{"formula": "VInO3", "sg": "R-3, no. 148", "xc": "PBEsol+SOC", "magnetic moment per atom [μ_B/atom]": 0.40}
{"formula": "NbTi2", "sg": "Fd-3m, no. 227", "xc": "DFT-r2SCAN", "remark": "doubtful: two programs disagree under PBEsol", "magnetic moment per atom [μ_B/atom]": 0.72}
{"formula": "CoNi2Cu", "sg": "P4/mmm", "xc": "DFT-r2SCAN", "magnetic moment per atom [μ_B/atom]": 0.77}
{"formula": "V2Fe3Al", "sg": "P4/mmm, no. 123", "xc": "PBEsol+SOC", "magnetic moment per atom [μ_B/atom]": 0.13}
{"formula": "ilmenite-type NaMnCl3", "case": "+1.5% biaxial strain in the (11-20) plane", "xc": "DFT-r2SCAN", "magnetic moment per atom [μ_B/atom]": 1.00}
{"formula": "BaCoNiSb2", "sg": "I-4m2, no. 119", "xc": "DFT-HSE06", "remark": "doubtful: it relaxed to a cell whose proportions differ from the given one's by over 8%", "magnetic moment per atom [μ_B/atom]": 0.40}
{"formula": "MnWPt10", "sg": "C2/m, no. 12", "xc": "PBEsol+SOC", "remark": "not the ground state", "magnetic moment per atom [μ_B/atom]": 0.37}
{"formula": "Cu2Sb-type MnAlGe", "case": "+1% biaxial strain in the (110) plane", "xc": "rev-vdW-DF2", "magnetic moment per atom [μ_B/atom]": 0.61, "measured": "unstrained MnAlGe (Cu2Sb type, P4/nmm): saturation moment per atom 0.567 μB"}
{"formula": "ZrV2N3", "sg": "P4/mmm", "case": "on the lattice of ZrTi2N3", "xc": "r²SCAN+rVV10", "magnetic moment per atom [μ_B/atom]": 0.60}
{"formula": "Ag3PdNi", "sg": "P2/m, no. 10", "xc": "DFT-PBEsol", "remark": "doubtful", "magnetic moment per atom [μ_B/atom]": 0.03}
{"formula": "TaTiNi2Ge4", "sg": "P4mm", "case": "at 10 GPa", "xc": "DFT-HSE06", "magnetic moment per atom [μ_B/atom]": 0.22}
{"formula": "LaMnSbO6", "sg": "P312, no. 149", "case": "-3% biaxial strain in the (10-10) plane, other dimensions held", "xc": "B3PW91", "magnetic moment per atom [μ_B/atom]": 0.33}